Compound, System, Functional, Remark, Arrhenius Ea for molecular desorption at 400 °C [eV], log10 of the first-order rate constant for molecular desorption in s⁻¹ at 250 °C, log10 of the first-order rate constant for molecular desorption in s⁻¹ at 400 °C, log10 of the first-order rate constant for molecular desorption in s⁻¹ at 550 °C
amorphous Al₂O₃ with 7.2×10¹⁴ OH/cm², "MoOF4 adsorbed on a full inhibitor layer of aniline (bound by aniline + OH* → C6H6N* + H2O; 4.5 per nm²), less one molecule per cell,, 1.11 nm² cell", transition-state theory on HSE06-D3(BJ)//r2SCAN+rVV10, "not checked against measurements; its electronic state is in doubt; one patch of a glass that a learned potential made; the adsorbed precursor has a lower state, perhaps behind a barrier; the slab has a lower form; with estimated vibrations", 0.98, 8.6, 10.7, 12.1